Relaxed structures from a DFT study of Hf on Al's site next to a vacancy of Al in AlN (P63mc)

They can include metastable forms, forms that only their symmetry keeps from distorting, and reference structures, such as a clean host or a free molecule. Many lattices were held, and may come from another functional. Learned potentials proposed many of the starting structures, and made any amorphous part.

A supercell with the defect (78 Al, 1 Hf and 80 N atoms, net moment 2 μB), relaxed in HSE06:
159
Lattice="-12.4285 0 0 6.2142 -5.3817 9.9579 -1.5536 13.4542 0" pbc="T T T"
Al -12.483 1.824 0.036
Al -9.265 1.804 0.029
Al -3.112 1.808 0
Al -10.875 4.471 0
Al -7.748 4.48 0
Al -1.567 4.489 0
Al -9.303 7.137 0.003
Al -1.536 9.81 0.03
Al -4.651 9.867 0.004
Al -3.14 12.595 0.038
N -7.617 -0.783 1.845
N -10.895 9.67 1.845
N -4.636 -0.887 1.896
N -1.605 -0.88 1.914
N -9.317 1.793 1.914
N -6.183 1.833 1.896
N -3.109 1.807 1.902
N -0.042 1.843 1.913
N -10.878 4.473 1.9
N -7.756 4.475 1.905
N -4.653 4.5 1.898
N -1.572 4.489 1.903
N -9.304 7.129 1.903
N -0.022 7.126 1.9
N -6.211 7.173 1.901
N -3.112 7.176 1.9
N -7.776 9.869 1.898
N -4.663 9.867 1.909
N -1.554 9.861 1.918
N -11.07 -0.78 2.017
Hf -10.944 11.698 2.148
Al -4.653 0.904 2.489
Al -1.565 0.909 2.509
Al -10.925 0.959 2.505
Al -7.726 0.961 2.498
Al -9.319 3.594 2.493
Al -6.193 3.607 2.5
Al -3.115 3.594 2.502
Al -0.018 3.616 2.503
Al -10.876 6.263 2.487
Al -7.751 6.263 2.498
Al -4.659 6.284 2.5
Al -1.576 6.267 2.504
Al -9.304 8.914 2.48
Al -0.033 8.9 2.499
Al -6.216 8.964 2.49
Al -3.116 8.962 2.501
Al -7.722 11.67 2.484
Al -4.673 11.659 2.504
Al -1.625 11.675 2.506
N -9.316 -1.797 4.328
N -6.21 -1.791 4.378
N -3.117 -1.794 4.397
N -0.035 -1.807 4.409
N -7.763 0.91 4.389
N -4.66 0.896 4.39
N -1.557 0.901 4.403
N 1.546 0.938 4.41
N -9.32 3.596 4.388
N -6.202 3.593 4.402
N -3.114 3.592 4.406
N -0.006 3.602 4.4
N -7.756 6.279 4.403
N -4.66 6.278 4.4
N -1.565 6.281 4.406
N 1.552 6.276 4.386
N -9.322 8.963 4.372
N -6.216 8.963 4.396
N -3.112 8.957 4.4
N -0.006 8.96 4.388
Al 1.542 -0.888 4.913
Al -7.772 -0.896 4.953
Al -4.664 -0.896 4.985
Al -1.566 -0.896 4.994
Al -9.321 1.804 4.983
Al -6.207 1.796 4.984
Al -3.111 1.794 4.986
Al -0.008 1.808 4.995
Al -7.764 4.48 4.975
Al -4.659 4.497 5.018
Al -1.558 4.487 4.992
Al 1.554 4.486 4.984
Al -9.323 7.173 4.968
Al -6.201 7.169 5.002
Al -3.119 7.169 5.016
Al -0.001 7.169 4.982
Al -7.775 9.867 4.961
Al -4.66 9.867 4.974
Al -1.559 9.861 4.982
Al 1.553 9.868 4.953
N 1.556 -0.895 6.841
N -6.221 -3.588 6.856
N -3.101 -3.586 6.866
N 0.008 -3.591 6.877
N 3.109 -3.586 6.859
N -7.771 -0.9 6.857
N -4.662 -0.904 6.884
N -1.557 -0.898 6.888
N -6.21 1.784 6.878
N -3.108 1.784 6.88
N -0.003 1.798 6.89
N 3.112 1.796 6.881
N -7.766 4.476 6.866
N -4.661 4.493 6.924
N -1.549 4.48 6.885
N 1.56 4.484 6.884
N -9.32 7.181 6.861
N -6.197 7.167 6.922
N -3.116 7.17 6.922
N 0.01 7.175 6.875
Al 0.009 -1.79 7.449
Al 3.102 -1.79 7.445
Al -7.764 6.276 7.423
Al -6.214 8.97 7.421
Al -6.222 -1.796 7.459
Al -3.106 -1.798 7.472
Al -7.769 0.891 7.46
Al -4.659 0.89 7.472
Al -1.552 0.894 7.473
Al 1.556 0.893 7.451
Al -6.219 3.577 7.462
Al -3.097 3.577 7.471
Al 0.006 3.589 7.478
Al 3.113 3.587 7.473
Al -1.541 6.275 7.466
Al 1.563 6.28 7.466
Al -3.102 8.979 7.46
Al 0.007 8.97 7.458
Al 3.106 8.972 7.455
Al -4.662 6.279 7.632
N -4.664 -4.221 9.293
N 4.445 6.151 9.295
N -1.527 -4.461 9.354
N 1.567 -4.482 9.363
N 4.654 -4.476 9.365
N -6.228 -1.781 9.362
N -3.095 -1.791 9.375
N 0.015 -1.788 9.355
N 3.105 -1.79 9.354
N -4.656 0.881 9.373
N -1.536 0.881 9.37
N 1.557 0.894 9.358
N 4.654 0.889 9.36
N -6.222 3.549 9.355
N -3.063 3.525 9.359
N 0.015 3.585 9.377
N 3.109 3.576 9.375
N -1.485 6.269 9.354
N 1.567 6.278 9.364
N -4.51 6.188 9.514
Al -4.633 4.396 9.893
Al -1.546 4.479 9.947
Al -3.024 7.194 9.893
Al 0.024 -3.573 9.951
Al 1.558 -0.891 9.953
Al -6.217 1.763 9.957
Al 0.008 1.79 9.955
Al 3.104 1.783 9.955
Al 0.027 7.181 9.956
